Ba2HgSb2 (space group Cmc21) by r2SCAN+rVV10 → elastic constant (C44) 12.9 GPa, elastic constant (C55) 22.8 GPa, elastic constant (C66) 29.0 GPa
MnNi4Al (space group C2/m) by DFT (r2SCAN) → elastic constant (C11) 281 GPa, elastic constant (C12) 173 GPa, elastic constant (C13) 90.2 GPa, elastic constant (C22) 226 GPa, elastic constant (C23) 159 GPa, elastic constant (C33) 281 GPa